DFT results

## a free-standing (001) film of 6 cation layers cut from polar orthorhombic (Pca21) ZrO2, polar axis c, bare, faces named by its polarization as cut
r2SCAN+rVV10 results
remark: not checked against measurements; the film left that phase as it relaxed, and what it became depends on the search
mean M–(μ_4-O) bond distance on the face with positive bound charge: 2.25 Å
mean Bader charge q_B of μ_4-O at the surface on the positive side of the polarization: -1.38 e